DFT results

Task: estimate the MACE-MPA-0 (machine-learned potential) result for CdZrO3 (space group R3c).
Answer: GH 59.26 GPa, Hill Young's modulus EH 158.2 GPa, elastic tensor component C11 267.1 GPa, elastic tensor component C12 142.0 GPa, elastic tensor component C13 115.9 GPa and elastic tensor component C33 187.5 GPa

Q: What does PBEsol give for α-caesium chloride(110) surface (space group No. 221) (slab thickness = 5.8 Å)?
A: The mean nearest-neighbour distance is 3.420 Å, the distance between the top and bottom atomic planes of the slab is 2.780 Å and the shortest interatomic distance is 3.420 Å.

Q: What does HSE06 give for an isolated sheet of MoWTe4 (remark: doubtful: it includes the strain energy of another functional's geometry)?
A: The E_mix (reference: MoTe2 and WTe2 sheets of the same type) is -1.420 meV per atom.

Task: estimate the HSE06@PBE result for a neutral Si antisite on the Mg site (Si_{Mg}) (site 1 of 2) in trigonal Mg4GeSiO8 (space group No. 156) (periodic cell with 28 atoms).
Answer: calculated maximum bandgap in the neighbourhood of the Fermi energy 2.527 eV and calculated E_gap (HOMO-LUMO) 2.042 eV

Task: estimate the PET-MAD-S 1.6+D3(BJ) (machine-learned potential) result for tetragonal MgZnF4 (space group No. 109).
Answer: GH 50.84 GPa, Hill Young's modulus EH 132.1 GPa, largest normal-mode wavenumber at the simulation cell's Brillouin-zone center 533.2 1/cm and mixing energy relative to ZnF2 and MgF2 in the P42/mnm structure 3.698 meV per atom

Q: What does PBEsol give for the (001) surface of rock-salt YSb (space group Fm-3m) (12.2 Å film)?
A: The surface energy is 0.64 J/m^2.

Q: What does HSE06 give for a (001)-oriented slab of ZrO2 (zirconium(IV) oxide) (≈8 Å thick, O → Se substitution at the outermost O sites)?
A: The calculated E_gap is 1.62 eV.

Task: estimate the vdW-DF-C09 result for C54 titanium disilicide(001) surface (space group No. 70) (slab thickness = 10.6 Å).
Answer: near-Fermi-level density of states (DOS, window half-width ≈ 0.2 eV) 0.578 states/eV per atom

Q: What does HSE06 give for a (111)-oriented slab of La3In (with a thickness of about 9 Å)?
A: The calculated E_gap is 0.00 eV.

Q: What does PBEsol give for a neutral interstitial Li atom (Li_{i}) in orthorhombic CuAlNBr (space group No. 24) (biaxial ε∥ = +1.6%, (001) plane in the ordered lattice's basis, cell size 32 atoms)?
A: The maximum host-atom displacement Δr_max is 0.197 Å.

Q: What does PBEsol give for hexagonal HfZrN2(11-20) surface (space group No. 187) (slab thickness = 9.4 Å)?
A: The mean nearest-neighbour distance is 2.170 Å, the distance between the top and bottom atomic planes of the slab is 7.857 Å and the shortest interatomic distance is 2.065 Å.

Q: What does SevenNet-l3i5+D3(BJ) (machine-learned potential) give for the (110) surface of zinc-blende SnC (space group F-43m) (3.6 Å film, hydrogen-capped)?
A: The γ (relative to bulk and molecular H2) is 0.061 J/m^2.

Q: What does HSE06@PBE give for an isolated sheet of orthorhombic PbBr2 (plumbous bromide) (space group No. 62) (2L)?
A: The E_vac − E_VBM is 7.48 eV.

Task: estimate the r2SCAN result for a neutral vacant O site (Va_{O}) (site 3 of 4) in monoclinic CaGa4O7 (space group No. 15) (24-site supercell, all Δμ = 0 relative to the elemental phases).
Answer: formation energy E_f 4.56 eV

Q: What does WC give for O substituting for N (next to 4 Hf, 1 Ti and 1 Zr) in HfZrTiN3 (space group I4mm) (6.67% O)?
A: The near-Fermi-level density of states (DOS, window half-width ≈ 0.4 eV) is 0.373 states/eV per atom.

Q: What does MACE-MPA-0 (machine-learned potential) give for monoclinic PdPtS2 (space group No. 10)?
A: The K0 is 110 GPa.